cubic ordered Hf0.5Zr0.5Os(110) slab (space group Fm-3m) by r²SCAN => surface energy 2.67 J/m2
Tl2GaAlTe4 (space group I-42m), (110) surface by r²SCAN (remark: may be polar) => surface energy 0.43 J/m2
WC-type vanadium nitride(21-30) slab (space group P-6m2) by r²SCAN => surface energy 3.62 J/m2
LaBiOSe2 (space group R-3m), (0001) surface by r2SCAN+rVV10 => surface energy 0.15 J/m2